Q: What does RPBE//rev-vdW-DF2 give for SiH3Cl adsorbed on Si-terminated TaSi2(10-12) precovered with 9.2 Cl per nm² (1.53 nm² cell) (remark: the same calculation in rev-vdW-DF2 missed its lab check on clean surfaces; the surface itself rearranges; the layer rearranges into a lower form than its reference; may include a further rebuilding of the surface; the layer is metastable)?
A: The adsorption energy E_ads (negative = bound) is 0.13 eV.

Task: estimate the G0W0@ωB97X-D3(BJ)//ωB97X-D3(BJ) result for gaseous IrO2Br2 (name: dibromodioxoiridium) (remark: not checked against measurements).
Answer: binding energy of occupied level 7 counted down from the HOMO, degenerate levels counted once 11.7 eV, binding energy of occupied level 8 counted down from the HOMO, degenerate levels counted once 11.8 eV, binding energy of occupied level 9 counted down from the HOMO, degenerate levels counted once 12.3 eV, binding energy of occupied level 10 counted down from the HOMO, degenerate levels counted once 12.7 eV, binding energy of occupied level 11 counted down from the HOMO, degenerate levels counted once 12.8 eV and binding energy of occupied level 12 counted down from the HOMO, degenerate levels counted once 13.0 eV

Task: estimate the DD-PBE0 on HSE06 geometries result for the Mn-Au pair (Mn_{i}–Au_{Si}) in Si-I (charge 0, spin 2, about Cs symmetry, nucleus: Mn with 9 Si at 2.50 to 2.77 Å and 1 Au at 2.54 Å, part of the defect and with the most spin) (remark: sensitive to the k-mesh).
Answer: atomic spin population (Voronoi partitioning) 3.699 electrons

Q: What does DFT (PBEsol) give for the band of the O-H stretch of OH bonded to Hf (the 2nd highest in wavenumber of 3 such; one mode per cell) at the reacting site after the step O-HfCl(OH)2* + H2O → O-Hf(OH)3* + HCl (earlier: HfCl4 binds at O-H and loses Cl as HCl, then H2O replaces the grafted group's Cl with OH, releasing HCl (twice)) on OH-terminated α-cristobalite SiO2(101) with 4.9 single Si-OH groups per nm² (1.6 nm² per periodic cell) (remark: such values missed their lab check in r2SCAN+rVV10; the product may have lower forms)?
A: The vibrational frequency in the harmonic approximation is 3752 1/cm.

Task: estimate the harmonic transition-state theory on r²SCAN+rVV10//rev-vdW-DF2 result for the reaction Hf(cyclo[C(CH2)CHCHCHCH])(MeCp)* → Hf(MeCp)* + cyclo[C(CH2)CHCHCHCH]* on Si-terminated HfSi(210) (axes b < c < a) (remark: the same calculation in rev-vdW-DF2 missed its lab check on barriers).
Answer: log10(k_rev/s⁻¹) at 300 °C, per site at unit coverages 8.2

Task: estimate the DFT (r2SCAN) result for an O atom (bonded to 3 In; to 4 In without the defect; 3.64 Å from the defect) at an O vacancy holding one H (charge -1; as H on metal; the missing O was bonded to 4 In; nearest metals In at 1.6 Å, In at 2.0 Å, In at 2.3 Å, In at 2.7 Å and In at 3.8 Å) in In-Ga-Zn oxide (amorphous, 4:1:1 metal atomic ratio) (remark: such values missed their lab check; a learned potential made the glass; it may ionize in a larger cell; metals trap two of the electrons, and in HSE06 such forms are almost never as stable as charge +1; the sign means little, as η is near 1).
Answer: C_Q(¹⁷O) 3.82 MHz and asymmetry parameter η of the electric field gradient tensor 0.92

Q: What does DD-PBE0 on HSE06 geometries give for Ti on Y's site in cubic Y2O3 (space group Ia-3) (charge +2, spin 1/2, on the Y site with 6 O at a mean 2.28 Å, about C1 symmetry, nucleus: O with 3 Y at 2.25 to 2.36 Å, with the most spin)?
A: The isotropic ¹⁷O hyperfine constant A_iso is -42.3 MHz, the A_dip(¹⁷O) (A∥ = A_iso + 2A_dip) is -123 MHz, the ¹⁷O quadrupolar coupling constant CQ is -15.1 MHz and the atomic spin population (Voronoi partitioning) is 0.832 electrons.

Q: What does HSE06 on r²SCAN geometries give for ZnS (space group F-43m) (in shear on (111) along [11-2], other stresses relaxed) (remark: the same calculation in r2SCAN missed its lab check; another distortion may set in much earlier)?
A: The theoretical strength in shear τth (estimated at the strain of the r²SCAN stress peak) is 6.12 GPa.

Task: estimate the PBE0-D3(BJ)//ωB97X-D3(BJ) result for gaseous MnCp(CO)(NCMe) (name: (acetonitrile)(carbonyl)(cyclopentadienyl)manganese) (remark: not checked against measurements; a ground state's spin is unsure).
Answer: vertical ionisation energy (VIE) 5.79 eV, IP_ad 5.30 eV and VDE of the rearranged anion 1.67 eV

Task: estimate the HSE06-D3(BJ)//r²SCAN+rVV10 result for the reaction H2S(g) → SH* + H* (dissociative adsorption) at the two atoms of one dimer (bare As and bare As) on clean AlAs(001) in its c(4×4)-β reconstruction (dimer in the middle of its block, 1.28 nm² surface cell) (remark: not checked against measurements).
Answer: reactant adsorption energy (negative if bound) -0.28 eV and reaction energy ΔE (separated reactants → product) 0.79 eV

Q: What does r²SCAN-D4/SMD//B3LYP-D4 give for the aqueous cleavage of the Si-Ge bond of Si(GeH3)(OH)2-GeH3 (a cluster model of SiGe) by OH⁻ (6 further explicit waters, etchant at 1 mol/L, associative path) (remark: this method missed its lab check)?
A: The Gibbs free energy of association of the separated reactants into the reactant complex at 25 °C is -30.1 kJ mol⁻¹, the Gibbs free energy of the first transition state (Si-O bond formation and H transfer) relative to the separated reactants at 25 °C is 29.4 kJ mol⁻¹, the free energy of intermediate 1 (adduct) at 25 °C with respect to the separated reactants is -0.4 kJ mol⁻¹, the G_rel(TS2) at 25 °C (Si–Ge bond rupture, isolated reactants = 0) is 2.7 kJ mol⁻¹, the ΔG(separated reactants → Int2) at 25 °C, with the bond cleaved and a new substituent on the central atom is -39.8 kJ mol⁻¹ and the free energy of the H-transfer transition state TS3 relative to the isolated reactants at 25 °C is -40.6 kJ mol⁻¹.

Q: What does r²SCAN+rVV10//rev-vdW-DF2 give for the Al(CH3)3/Rh(100) adsorption system (remark: the same calculation in rev-vdW-DF2 missed its lab check on binding energies)?
A: The harmonic Gibbs free energy of adsorption at 10 Pa and 200 °C is -1.37 eV, the harmonic Gibbs free energy of adsorption at 10 Pa and 300 °C is -1.07 eV and the harmonic Gibbs free energy of adsorption at 10 Pa and 400 °C is -0.77 eV.

Task: estimate the HSE06 on r²SCAN geometries result for a hydroxyl's O at interstitial H (charge -1; with two electrons trapped on metals) in In-Ga-Zn oxide (amorphous, 3:1:1 metal atomic ratio) (remark: such values missed their lab check; a learned potential made the glass; most sites may ionize in a larger cell; some sites aren't minima in HSE06; most sites include a lasting rearrangement of the glass; most sites are probably less stable than at charge +1).
Answer: mean magnitude of the ¹⁷O quadrupolar coupling constant C_Q over 33 sites 5.52 MHz, lowest absolute value of C_Q(¹⁷O) across 33 sites 2.89 MHz, highest absolute value of C_Q(¹⁷O) across 33 sites 7.64 MHz, SD (1σ) of abs(C_Q) for ¹⁷O over 33 sites 1.25 MHz, size of the quadrupole coupling C_Q of ¹⁷O, mean over the 9 sites where it's bonded to 2 In 5.92 MHz and ¹⁷O C_Q magnitude (mean of the 10 sites with 2 In and 1 Zn neighbors) 5.37 MHz

Task: estimate the HSE06 ΔSCF on r²SCAN+rVV10 geometries result for a surface Hf atom (bonded to 3 O and 4 F, and to O of the adsorbate; 2.2 Å below the adsorbate-free surface's top heavy atom) beside intact adsorbed O3 on fluorinated monoclinic HfO2(-111) with a surface F density of 18.3 × 10¹⁴ cm⁻² (coverage 0.76 × 10¹⁴ cm⁻²) (remark: its lab check passed, but had no case like this; the surface is metastable, as it has a lower form; less sure for a transition metal in a compound).
Answer: hafnium 4f7/2 core-electron binding energy shift (ΔCEBE) from the same level in the substrate 1.13 eV

Task: estimate the DD-PBE0 on r²SCAN geometries result for interstitial Cr in a-SiN:H with 20 at.% H (for q = 0, averaged over cells with only the lowest-energy site of each counted) (remark: not checked against measurements; the glass is a bond-switching model; the guest binds to a flaw of the glass in some cells).
Answer: E_sol vs. isolated Cr atom -2.40 eV

Task: estimate the HISS result for a Si dangling bond (backed by three C) near the interface of SiO2 on 4H-SiC(1-100) (0.2 Å into the 4H-SiC from interface 1, total charge 0, reaction: Si• + H2O → Si-OH + H) (remark: one path at one site in one model; the products have a lower arrangement; not checked against measurements).
Answer: ΔEFS vs. DB⁰ + H2O(g) 0.29 eV

Task: estimate the r²SCAN+rVV10 on rescaled r²SCAN geometries result for one argon atom captured by a single vacancy in Ir (space group Fm-3m, no. 225) (Ar adjacent to 12 Ir) (remark: not checked against measurements; the small cell strains the interstitial, raising its energy).
Answer: ZPE-uncorrected E_bind(Ar_i–vacancy) with attraction taken as positive 9.04 eV and Eb(Ar–vacancy) for interstitial Ar (positive = bound, incl. r²SCAN ZPE) 9.08 eV

Q: What does r²SCAN+rVV10 give for a surface Zr atom (bonded to 6 O, and to As of the adsorbate; 1.1 Å below the adsorbate-free surface's top heavy atom) beside intact adsorbed AsH3 on clean monoclinic ZrO2(-111) surface (coverage 0.75 × 10¹⁴ cm⁻²)?
A: The shortest Zr–O bond length is 2.06 Å, the longest Zr–O bond length is 2.27 Å and the surface–adsorbate Zr–As bond length is 3.02 Å.

Q: What does PBEsol ΔSCF on r²SCAN+rVV10 geometries give for a surface Ti atom (bonded to 6 O; 1.5 Å below the adsorbate-free surface's top heavy atom) beside the adsorbed product of the step O-Ti(OMe)3* + H2O → O-Ti(OH)(OMe)2* + MeOH (earlier: Ti(OMe)4 monomer binds at O-H and loses OMe as MeOH) on hydroxylated anatase TiO2 (001) facet with 4.7 singly coordinated OH groups per nm² (coverage 0.78 × 10¹⁴ cm⁻²) (remark: its lab check passed, but had no case like this; the real surface's full reconstruction is left out; its calibration, in a metal, may not carry over; the product may have lower forms; less sure for a transition metal in a compound)?
A: The Ti 2p3/2 core ionization energy (relative to the vacuum level of the surface with no adsorbate, calibrated using one experimental peak) is 463.06 eV.

Q: What does DFT (r2SCAN) give for substitutional Zn on the Ru site in amorphous Ru50Ti50 (site average) (remark: not checked against measurements; a learned potential made the glass; sites were chosen for an easy hop of the host's atom)?
A: The E_bind to an adjacent Ru vacancy (> 0 for attraction) is -0.14 eV and the vacancy-mediated migration barrier into an adjacent Ru vacancy is 0.44 eV.

Q: What does r²SCAN+rVV10 give for Tb-substituted m-phase Hf0.5Zr0.5O2 (P21/c) with a Tb cation fraction of 18.8% and a compensating O-vacancy fraction of 4.69% (zero stress, one Hf13Zr13Tb6O61 special quasirandom structure (SQS)) (remark: not checked against measurements)?
A: The shortest pseudocubic lattice parameter is 5.194 Å, the second-longest pseudocubic lattice parameter is 5.225 Å and the maximum pseudocubic lattice parameter is 5.333 Å.

Q: What does DFT (r2SCAN) give for Li substituting for Ga (Li_{Ga}) in zinc-blende GaP (net magnetization 1 μB (q = -1), 0 μB (q = -2)) (remark: depends on the cell's size; from an extrapolated curve; such barriers missed their lab check, and real ones can be far lower)?
A: The Eb,p (classical, CC diagram, q = -2 before capture) is 0.52 eV.

Task: estimate the r²SCAN+rVV10//rev-vdW-DF2 result for adsorbed CH3CHNCH3 on θ-CuAl2(101) with mixed Al/Cu termination (remark: the same calculation in rev-vdW-DF2 missed its lab check).
Answer: adsorption energy E_ads (negative = bound) -1.51 eV and E_f [CH4(g)/NH3(g)/H2(g) reference] 2.39 eV

Q: What does r²SCAN+rVV10 with HSE06 band edges give for Br on S's site in 1T-HfS2 (space group P-3m1) (with the pure elements as reservoirs) (remark: not checked against measurements)?
A: The formation energy (EF = Eg/2) is -0.17 eV and the lowest-formation-energy charge state at midgap is 1 e.